First-principles data

According to DFT (PBE), Ge2BiSbTe5 (Cm) (remark: doubtful: it includes the strain energy of another functional's geometry) has an alloy formation enthalpy from the Cm parent compounds Ge₂Bi₂Te₅ and Ge₂Sb₂Te₅ of 1.757 meV atom⁻¹.
According to DFT (PBE), ordered In₀.₅Ga₀.₅Sb(112̄0) (P3m1) (t_film = 8.9 Å) has a calculated band gap Eg of 0.93 eV. As measured, bulk In0.5Ga0.5Sb (alloy, F-43m) has a band gap of 0.43 eV.